K₂CaSn₂S₄ (C2/m), (010) surface, film 6.0 angstroms in thickness by HSE06 -> calculated band gap 2.57 eV